Simulation summary

Calculations on a neutral vacant cadmium site in CdZn2S2Te [P3m1, trigonal] (24-atom simulation cell) with HSE06 yield a calculated largest Eg near the Fermi energy of 1.693 eV and a calculated energy gap between occupied and unoccupied states of 0.000 eV. Calculations on MgW4Ir5 (110) [P4/mmm, tetragonal] (thickness t = 3.9 Å) with PBEsol yield a γ_surf of 3.28 J m⁻². Calculations on neutral antisite zirconium on the sulfur sublattice (site 1 of 2) in ZrS2I2 [C2/m, monoclinic] (30-atom simulation cell) with r2SCAN yield a total spin moment ms of the cell of 2 μ_B and a maximum atom-resolved spin moment of 0.904 μ_B. Calculations on a molybdenum substitutional on niobium in NbAs2 (niobium diarsenide) [C2/m, monoclinic] (site fraction 1/16) with OFR2 (remark: doubtful: it includes the strain energy of another functional's geometry) yield a substitutional energy of 1.01 eV.